Computed values

DFT (r2SCAN) gives FeSi [Pm-3m] a volume of 10.1 Å³/atom.
DFT (r2SCAN) gives the (10-10) MoRu7 surface [No. 187] a surface energy of 2.99 J/m2.
DFT (r2SCAN) predicts that Li4BeF6 [No. 9] has a magnetic moment of 0.00 μB per atom.
r2SCAN+U gives Cu11Mn13O32 [R3] a crystallographic density Dx of 5.56 g/cc and an energy relative to the most stable decomposition products of 14 meV atom⁻¹.